low-density a-InGaZnO<sub>4</sub> model with ρ = 5.53 g·cm⁻³, Ga atom (neighbours O at 1.80, 1.81 and 1.91 Å; nearest metal Zn at 2.76 Å; 1.65 Å from the defect) with the most spin in its sphere at an O vacancy (charge +1; the missing O was bonded to 1 Ga and 2 Zn; nearest metals Ga at 1.6 Å, Zn at 1.9 Å, Ga at 3.0 Å, Zn at 3.2 Å and Ga at 3.7 Å) / LAK on r2SCAN geometries (remark: a learned potential made the glass; this form is never the stable one in HSE06) / site-projected s spin magnetisation (PAW sphere): 0.067 electrons / p spin population ρ<sub>p</sub> inside the atom's PAW sphere: 0.089 electrons / on-site d spin population (PAW sphere): 0.010 electrons